Computed values

Task: estimate the DFT-PBEsol result for the band of the up-and-down vibration of H bonded to three Ir (one mode per cell) at the reacting site before the step OMe* + H* → MeOH (earlier: MeOH dissociates at a bond to H) on clean Ir(111) surface (1.0 nm² per periodic cell) (remark: such values missed their lab check in r2SCAN+rVV10).
Answer: harmonic frequency ω 1164 cm^-1

Task: estimate the DFT (r2SCAN) result for Re substituting for Pt at the (111) coherent twin boundary in platinum (Pt) (#225) (remark: this method missed its lab check; the reference site may not be converged).
Answer: Δγ per 1% of sites (dilute random solution estimate) -2.6 mJ/m²

Q: What does HSE06-D3//r²SCAN+rVV10 give for NF3 adsorbed on bare hexagonal La2O3(0001) (not dissociated, surface concentration 0.83E14 cm-2) (remark: not checked against measurements; at best metastable, as a reacted form is lower in r2SCAN+rVV10)?
A: The E_ads (negative for stable adsorption) is -0.30 eV.

Task: estimate the r²SCAN ΔSCF on r²SCAN+rVV10 geometries result for a C atom (bonded to 2 C and Co, and to Cu of the surface) of intact adsorbed dicobalt hexacarbonyl tert-butylacetylene on clean Cu(111) surface (surface coverage 0.67 nm⁻²) (remark: not checked against measurements; partly dissociated, with a bond stretched by over 18%).
Answer: core-level C 1s binding-energy shift (relative to C bonded to 2 C and 2 Co in gaseous CCTBA, after adding the adsorbate-free surface's work function) -2.21 eV, initial-state part of the C 1s shift (relative to C bonded to 2 C and 2 Co in gaseous CCTBA, after adding the adsorbate-free surface's work function) 0.35 eV and final-state (screening) part of the C 1s shift (relative to C bonded to 2 C and 2 Co in gaseous CCTBA, after adding the adsorbate-free surface's work function) -2.56 eV

Task: estimate the HISS result for vanadium (V, which isn't a vacancy) on Si's site next to a vacancy of Si in 4H-SiC (P63mc) (on the hexagonal site of Si and the quasi-cubic site of Si, net spin 1 μB at charge 0 and 2 μB at charge -1) (remark: the same atoms are lower as another defect; the spin is unsure; may be a broken-symmetry spin state; this method missed its lab check).
Answer: (0/-1) charge transition level above the VBM 1.98 eV and (0/-1) charge transition level below the CBM 1.70 eV

Task: estimate the PBEsol on r²SCAN+rVV10 geometries result for (001)-oriented polar orthorhombic Hf0.5Zr0.5O2 (space group Pca2_1) between short-circuited (110)-oriented tungsten electrodes (8 cation planes thick, ordered alloy, bcc W strained to fit the film, abrupt single-domain model, polarization counted from cubic fluorite, with 1/2 O removed for each outermost cation at its top interface, polarized toward the top interface) (remark: the same calculation in HSE06 missed its lab check).
Answer: electron barrier Φe at the interface with positive bound polarization charge 0.96 eV

Q: What does r²SCAN+rVV10 give for the reaction N-GaEt2* + N2H4 → N-GaEt(NHNH2)* + C2H6 (co-reactant's ligand exchange; following N-H* + GaEt3 → N-GaEt2* + C2H6; the grafted Ga is bonded to one N and one NH2 of the surface) on β-phase Si3N4(0001) at coverages of 6.0 NH2 nm⁻² and 6.0 NH nm⁻² (A_cell = 1.50 nm²)?
A: The ΔZPE (adsorbed reactants → transition state) is -0.16 eV, the zero-point energy correction to the transition-state energy relative to the separated reactants is -0.13 eV, the zero-point correction to the adsorption energy of the unreacted molecule is 0.03 eV and the vibrational zero-point energy of the separated products relative to the separated reactants is 0.01 eV.

Task: estimate the hybrid DFT (HSE06) result for O vacancy with added S near the amorphous HfO2/amorphous InGaZnO4 interface (in the amorphous HfO2, 0.0 Å away from interface 1) (remark: one site in one model; one charge is only metastable; the glass itself may hold the carrier; includes a wider rearrangement of the stack; this method missed its lab check).
Answer: Et − Ev (+4/+3), a-InGaZnO4 3.26 eV